First-principles data

Crystal & Space group & Theory & Largest spin moment on one atom [μB] \\
\hline
MnCr₂SnO₆ & R3 & r2SCAN meta-GGA & 4.476 \\